Calculated properties

With r2SCAN+rVV10, we obtain for antipolar orthorhombic (Pbca) Hf0.5Zr0.5O2 with Ba on 3.12% of the cation sites and compensating vacancies on 1.56% of the O sites (clamped to the polar phase's (001) plane at +3% biaxial strain, in its own lowest orientation, one quasi-random Zr16Hf15BaO63 cell) (remark: not checked against measurements) a minimum pseudocubic lattice parameter of 4.908 Å, a pseudocubic lattice parameter b_pc, with a_pc ≤ b_pc ≤ c_pc of 5.194 Å and a longest cell edge in the pseudocubic setting of 5.430 Å.
With RPBE on rescaled r2SCAN geometries, we obtain for C trapped at a vacancy of Al in PtAl2 (Fm-3m) (C next to 4 Al and 1 Pt, host Pt displaced off the lattice sites) (remark: not checked against measurements; the lowest interstitial has a host atom off its site, which may take a high barrier to reach; in the undisturbed crystal it would dissolve less, bind to vacancies more strongly and perhaps move faster) a binding energy of interstitial carbon to the vacancy excluding ZPE (positive for attraction) of 0.56 eV and a trapping energy of interstitial carbon at the vacancy (positive if trapping is favourable, including r2SCAN zero-point energy) of 0.55 eV.
With binary-encounter-Bethe (BEB) theory on Hartree-Fock orbitals with an ωB97M-V threshold, we obtain for gaseous MgF (name: magnesium monofluoride) (remark: this method missed its lab check) a total electron ionization (EI) cross-section maximum of 3.82 Å².
With r2SCAN+rVV10//rev-vdW-DF2, we obtain for the reaction Si3H8* → SiH3SiHSiH3* + H* on Si-terminated tetragonal MoSi2(112) precovered with 3.6 (Cp) per nm² (1.65 nm² cell) (remark: the same calculation in rev-vdW-DF2 missed its lab check on clean surfaces' barriers; the barrier may be too high, as the path starts above the reactants' lowest state; the layer rearranges into a higher form than its reference, and a lower one may exist; the search may have missed a lower arrangement of the layer) an activation energy (E_a) relative to the adsorbed reactant state of 1.32 eV and a transition-state energy relative to the gas-phase reactant of 0.90 eV.